r2SCAN-L gives Bi8 Pd1 Rh2 Zn1 (I4/mmm) (remark: doubtful) a density of states within about 0.4 eV of the Fermi level of 0.384 states/eV per atom.
HSE06 hybrid DFT predicts that a (1 0 0)-oriented beta-RbCrCl₃ surface (6.0 Å thick film) (remark: not the ground state) has an ionization potential of 5.05 eV.
r2SCAN meta-GGA gives the point defect F(O) (site 5 of 12) in rubidium hydrogen selenate (P1) (8.33% F substitution) a net spin moment of the cell of 1 μB and a largest spin moment on one atom of 0.221 μB.
rev-vdW-DF2 gives the neutral point defect V(Ga) in Ba1 Ga2 Pt2 (I4/mmm) (25-atom simulation cell) a density of states within about 0.4 eV of the Fermi level of 0.505 states/eV per atom.
r2SCAN meta-GGA gives a (1 1 0)-oriented Fe1 Mg1 Pt1 Rh1 surface (F4̄3m) (4.3 Å thick film) a net moment of 1.08 μB per atom.
OFR2 predicts that the neutral point defect As(Rh) (12-fold site) in As3 Rh6 Si1 Sr1 (P6̄m2) (33-atom simulation cell) has a density of states within about 0.4 eV of the Fermi level of 0.465 states/eV per atom.
GLLB-SC gives gallium trifluoride (R3̄m) a mean electron mass of 0.47 electron masses.
r2SCAN meta-GGA gives As2 Bi1 Sb1 Sr4 Zn2 (Cm) a hole mass (harmonic mean over directions) of 0.181 m_e and an energy of mixing from Sr2ZnAsBi and Sr2ZnAsSb in the Cmc21 structure of 0.743 meV/atom.